{"formula": "In5 N6 Y1", "sg": "P2/m", "xc": "HSE06", "calculated energy band gap [eV]": 1.0}